Simulation summary

zinc-blende SiGe in F-43m, +2.4% biaxial strain in the (111) plane
functional: GFN1-xTB (tight binding)
strain-induced change in total energy: 12.21 meV atom⁻¹
average in-plane normal stress (+ tensile, − compressive): 3.369 GPa

SiTe in Cmc21, -2% biaxial strain in the (010) plane
functional: rev-vdW-DF2
strain-induced change in total energy: 6.314 meV atom⁻¹
average in-plane normal stress (+ tensile, − compressive): -1.838 GPa

B3As2Sb in I-4m2, -1% biaxial strain in the (001) plane
functional: PBEsol
strain-induced change in total energy: 2.599 meV atom⁻¹
average in-plane normal stress (+ tensile, − compressive): -2.832 GPa

hexagonal diamond silicon in P6_3/mmc, #194, -0.5% [0001] uniaxial strain
functional: modified Tersoff (force field)
strain-induced change in total energy: 0.287 meV atom⁻¹
stress along the uniaxial loading direction (positive for tension): -0.920 GPa

zinc-blende cadmium selenide, uniaxially strained by -2.4% along [111], zero transverse strain
functional: AM05
strain-induced change in total energy: 4.221 meV atom⁻¹
stress along the uniaxial loading direction (positive for tension): -2.034 GPa

RbTlIn2Cl4 in P2/m, #10, (010) biaxial strain, ε = +1.2%
functional: LDA
strain-induced change in total energy: 0.886 meV atom⁻¹
average in-plane normal stress (+ tensile, − compressive): 0.390 GPa

Ca3ZnO4 in Cmmm, -2.4% uniaxial strain along [001], other dimensions held
functional: optB88-vdW
strain-induced change in total energy: 5.399 meV atom⁻¹
stress along the uniaxial loading direction (positive for tension): -5.767 GPa

KNaTl2I4 in P2/m, #10, uniaxially strained by +3% along [100], zero transverse strain
functional: LDA
strain-induced change in total energy: 2.957 meV atom⁻¹
stress along the uniaxial loading direction (positive for tension): 0.814 GPa

3R-silver aluminate, (0001) biaxial strain, ε = +1.6%
functional: r2SCAN
strain-induced change in total energy: 6.271 meV atom⁻¹
average in-plane normal stress (+ tensile, − compressive): 5.821 GPa

InAl2NP2 in I-4m2, +2.25% shear strain between [100] and [001]
functional: PET-OMAD-S (machine-learned potential)
strain-induced change in total energy: 0.657 meV atom⁻¹
shear stress τ: 0.895 GPa

GaAlP2 in R-3m, #166, (0001) biaxial strain, ε = +1%
functional: SOGGA
strain-induced change in total energy: 2.128 meV atom⁻¹
average in-plane normal stress (+ tensile, − compressive): 1.750 GPa

NaLuPo2 in R-3m, +2.4% uniaxial strain along [11-20], other dimensions held
functional: vdW-DF-C09
strain-induced change in total energy: 3.743 meV atom⁻¹
stress along the uniaxial loading direction (positive for tension): 1.502 GPa

Ca3AlO in Pm-3m, #221, -0.5% [110] uniaxial strain
functional: HSE03
remark: doubtful: the k-mesh, or the interpolation on it, may be too coarse
strain-induced change in total energy: 0.193 meV atom⁻¹
stress along the uniaxial loading direction (positive for tension): -0.541 GPa

RbKAuAs in P2_1/m, #11, -2.25% biaxial (010) strain at constant perpendicular cell length
functional: optB88-vdW
strain-induced change in total energy: 6.440 meV atom⁻¹
average in-plane normal stress (+ tensile, − compressive): -1.555 GPa

germanium carbide in P-6m2, #187, -3% biaxial (0001) strain at constant perpendicular cell length
functional: LDA
strain-induced change in total energy: 39.40 meV atom⁻¹
average in-plane normal stress (+ tensile, − compressive): -18.05 GPa

c-boron arsenide, uniaxially strained by +3% along [001], zero transverse strain
functional: r2SCAN
strain-induced change in total energy: 10.85 meV atom⁻¹
stress along the uniaxial loading direction (positive for tension): 8.364 GPa

GaAl4N5 in I4/m, +1% uniaxial strain along [001]
functional: r2SCAN
strain-induced change in total energy: 0.819 meV atom⁻¹
stress along the uniaxial loading direction (positive for tension): 3.236 GPa

MgCu2SnSe4 in I-4, +4.5% shear strain between [110] and [001]
functional: optB88-vdW
strain-induced change in total energy: 4.134 meV atom⁻¹
shear stress τ: 1.130 GPa

CdHg2ZnTeS3 in Amm2, #38, strained +2.25% in shear between [010] and [001]
functional: LDA
strain-induced change in total energy: 1.159 meV atom⁻¹
shear stress τ: 0.654 GPa

alpha-quartz silica in P3_221, #154, uniaxially strained by +1.5% along [0001], zero transverse strain
functional: Tersoff (force field)
strain-induced change in total energy: 0.973 meV atom⁻¹
stress along the uniaxial loading direction (positive for tension): 1.539 GPa

RbLiWO4 in I-4, #82, -2.4% [001] uniaxial strain
functional: LDA
strain-induced change in total energy: 1.292 meV atom⁻¹
stress along the uniaxial loading direction (positive for tension): -0.932 GPa

In2C3N6 in C2/m, #12, uniaxially strained by +3% along [100], zero transverse strain
functional: r2SCAN
strain-induced change in total energy: 3.916 meV atom⁻¹
stress along the uniaxial loading direction (positive for tension): 3.383 GPa

indium nitride in F-43m, #216, (001) biaxial strain, ε = -0.8%
functional: vdW-DF2
strain-induced change in total energy: 0.963 meV atom⁻¹
average in-plane normal stress (+ tensile, − compressive): -1.021 GPa

InGaPSb in P3m1, #156, (0001) biaxial strain, ε = -2%
functional: PET-OMat-S (machine-learned potential)
strain-induced change in total energy: 4.917 meV atom⁻¹
average in-plane normal stress (+ tensile, − compressive): -1.387 GPa